{"compound": "Tm4HfN5", "space_group": "#87", "method": "DFT-r2SCAN", "shear modulus [GPa]": 160, "Young's modulus (Y) [GPa]": 381}